Calculated properties

Compound & Functional & Remark & Activation barrier from the separately adsorbed reactants [eV] \\
\hline
the reaction (CH3)3CNH2* + O* → CH3C(CH2)(CH3)NH2* + OH* on Ru(0001) & RPBE//rev-vdW-DF2 & - & 1.68 \\
MoCl$_{4}$ + Si → MoCl$_{3}$ + SiCl reaction with all species adsorbed on Mo(321) & rev-vdW-DF2 & this method missed its lab check; close to its periodic image, so may depend on the cell's size; a reactant or product has no intact minimum & 1.41 \\
*CH2CHC(O)CHCHC + *O → *CH2CHC(O)CHCC + *OH on Rh(211) & rev-vdW-DF2 & this method missed its lab check & 1.29 \\
Ir(CH$_{2}$CHCH$_{2}$)$_{3}$ + O → Ir(CH$_{2}$CHCH$_{2}$)$_{2}$ + CH$_{2}$CH(CH$_{2}$)O reaction with all species adsorbed on Ir(211) & RPBE//rev-vdW-DF2 & the path may rise further; a much lower path may exist; only an estimate, as no saddle converged; further bonds break past the saddle & 4.96 \\